Calculations on the (11-20) surface of Zn3MgS2Se2 (#156) (4.0 Å thick film) with PW91 yield a theoretical smallest direct gap of 3.062 eV.
With PBE+D3, we obtain for the (11-20) surface of Al3PAs2 (#156) (8.0 Å thick film) an ionization energy of 5.33 eV.
Calculations on a neutral niobium vacancy (VNb) in C15 Cr2Nb (periodic cell with 24 atoms) with DFT-LDA (remark: doubtful) yield a density of states within about 0.4 eV of the Fermi level of 0.979 states/eV per atom.
With vdW-DF-cx, we obtain for a neutral sulfur vacancy (VS) in 2H-tungsten disulphide (24-atom simulation cell, W-rich chemical potentials) (remark: doubtful: it includes the strain energy of another functional's geometry) a formation energy of 2.10 eV.
With optB88-vdW, we obtain for Sn3SiGe2O12 (P2) (remark: doubtful) a hole mass (harmonic mean over directions) of 3.876 m_e.
Calculations on the (001) surface of B27 titanium monosilicide (9.9 Å thick film) with DFT-LDA yield a work function of 4.32 eV.
Calculations on zirconium on the titanium site (ZrTi) (next to 3 S and 3 Se) in SnTiS3Se (#156) (1/6 substitution) with r2SCAN+D3(BJ) yield a lattice constant a of 3.602 Å, a lattice constant c of 23.86 Å, a mean distance from the doped site to its 6 nearest neighbours of 2.611 Å and a change in volume per atom of 1.277 %.
With PBE+D3(BJ), we obtain for a two-dimensional crystal of Bi2SeS2 (#6) (2-layer stack) a cleavage energy of 0.37 J/m2.
With GGA-PBE, we obtain for a neutral zirconium vacancy (VZr) in zirconium disilicide (ZrSi2) (#70) (36-atom simulation cell, Si-rich chemical potentials) a formation energy of 2.79 eV.
With GGA-PBEsol, we obtain for HgP4 (#14) a theoretical widest gap near the Fermi level of 0.435 eV and a theoretical gap between filled and empty levels of 0.435 eV.
Calculations on a (110) slab of lanthanum monoselenide (LaSe) (approximately 8 Å thick) with r2SCAN meta-GGA yield a work function of 2.32 eV.
Calculations on the (010) surface of ZnCaF4 (#65) (3.5 Å thick film) with PBE0@PBE yield an ionization energy of 8.91 eV.
Calculations on neutral boron at an interstitial site (B_i) in cubic silicon diphosphide (periodic cell with 24 atoms) with r2SCAN meta-GGA yield a largest shift of a host atom of 0.792 Å.
Calculations on Ga4As2BrCl (#6) with MACE-MPA-0 (machine-learned potential) (remark: doubtful: it relaxed to a cell whose proportions differ from the given one's by over 8%) yield a formation energy of -0.34 eV/atom.
With rSCAN, we obtain for BSbO4 (#82) a theoretical band gap of 3.35 eV.
Calculations on the (11-20) surface of Ni2SeS (P-6m2) (3.6 Å film) with CHGNet 0.3.0 (machine-learned potential) yield a surface energy of 0.02 J/m2.
Calculations on the (001) surface of delta′-dititanium nitride (#141) (13.2 Å thick film) with GGA-PBEsol yield a mean distance to the nearest neighbour of 2.037 Å, a distance between the film's outermost nuclei of 11.21 Å and a shortest distance between two atoms of 2.003 Å.
With GGA-PBE, we obtain for a neutral aluminum vacancy (VAl) (site 1 of 2) in Al3GaO6 (#148) (periodic cell with 40 atoms) a mean outward shift of the defect site's first shell of neighbours of 0.121 Å and a largest shift of a host atom of 0.315 Å.
Calculations on a neutral phosphorus vacancy (VP) (site 2 of 2) in barringerite (diiron phosphide) (periodic cell with 27 atoms) with r2SCAN+rVV10 yield a density of states within about 0.4 eV of the Fermi level of 0.656 states/eV per atom, a spin polarisation near the Fermi level of -49.98 %, a net spin moment of the cell of 33.18 μB and a largest spin moment on one atom of 2.559 μB.
Calculations on Fe2CoNiB2 (Fmm2) with r2SCAN meta-GGA yield a density of states within about 0.4 eV of the Fermi level of 0.586 states/eV per atom, a spin polarisation near the Fermi level of -50.12 % and a largest spin moment on one atom of 2.304 μB.
With GGA-PBE, we obtain for Al2Ga2Ce (#139) a theoretical band gap of 0.00 eV. Experimentally, Al2Ga2Ce (I4/mmm) has a band gap of 0 eV (a metal, no gap).
With DFT-LDA, we obtain for Au5Sr (#191) a density of states within about 0.4 eV of the Fermi level of 0.338 states/eV per atom.
With PBEsol+D3, we obtain for the (11-20) surface of rhombohedral LaGaO3 (R-3c) (5.5 Å film) an electron affinity of 2.94 eV.
With r2SCAN+D3(BJ), we obtain for the (0001) surface of 4H hexagonal elemental silver (7.0 Å thick film) (remark: doubtful) a density of states within about 0.2 eV of the Fermi level of 0.287 states/eV per atom.
With r2SCAN+SOC, we obtain for the (100) surface of W3GeSi5 (Fmm2) (9.1 Å film) a density of states within about 0.2 eV of the Fermi level of 0.462 states/eV per atom.
With r2SCAN+D3(BJ)-ATM, we obtain for a neutral silver vacancy (VAg) in AlAg (#166) (periodic cell with 32 atoms) a density of states within about 0.4 eV of the Fermi level of 0.307 states/eV per atom.
Calculations on the (11-20) surface of Si2CGe (#156) (5.2 Å thick film) with PW91 yield a theoretical band gap of 0.00 eV.
With GGA-PBE, we obtain for Sc4AlInN6 (Cmmm) a density of 4.952 g/cm³, a mean distance to the nearest neighbour of 2.177 Å, a lattice constant a of 4.499 Å, a lattice constant b of 13.46 Å, a lattice constant c of 4.492 Å and a mean distance from In to its 6 nearest neighbours of 2.275 Å.
With DFT-LDA, we obtain for the (100) surface of TiWO4 (#119) (3.9 Å thick film) a surface energy of 1.18 J/m2.
Calculations on a two-dimensional crystal of W3Se4S2 with GGA-PBE yield a highest zone-centre vibration of the computed cell of 388.1 cm⁻¹.
With GGA-PBE, we obtain for the (100) surface of Pb5Se4Te (C2/m) (12.6 Å film) an electron affinity of 3.87 eV.
Calculations on Sn2GeSeTe2 (#156) with r2SCAN meta-GGA yield a volume of 29.7 Å³/atom.